{"compound": "Al2NP", "space_group": "R3m", "system": "+1.5% biaxial strain in the (0001) plane", "method": "revPBE", "remark": "without LO-TO splitting", "top zone-centre optical mode [1/cm]": 621}
{"compound": "hcp elemental silver", "system": "(0001) biaxial strain, ε = -3.6%", "method": "PBE", "remark": "without LO-TO splitting", "top zone-centre optical mode [1/cm]": 154}
{"compound": "CuAl5S8", "space_group": "F-43m", "method": "PBE+D4", "remark": "without LO-TO splitting", "top zone-centre optical mode [1/cm]": 463}
{"compound": "lead(II) sulfide", "system": "free-standing 2D crystal", "method": "PBE", "remark": "without LO-TO splitting", "top zone-centre optical mode [1/cm]": 263}
{"compound": "trigonal CdZnSSe", "space_group": "P3m1", "method": "Stillinger-Weber (force field)", "remark": "without LO-TO splitting", "top zone-centre optical mode [1/cm]": 425}
{"compound": "Ag2Cu7Sn2In", "space_group": "P3m1", "method": "SevenNet-l3i5 (machine-learned potential)", "remark": "without LO-TO splitting", "top zone-centre optical mode [1/cm]": 176}
{"compound": "tetragonal YGaN₂", "space_group": "P4/mmm", "method": "PET-OMat-S (machine-learned potential)", "remark": "without LO-TO splitting", "top zone-centre optical mode [1/cm]": 530}
{"compound": "rock-salt tantalum mononitride", "method": "PBE", "remark": "without LO-TO splitting", "top zone-centre optical mode [1/cm]": 380}